SnSSe in Pbcm was studied in rVV10, where its energy relative to the Ima2 ordering with 71% unlike pairs equals -4.852 meV/atom.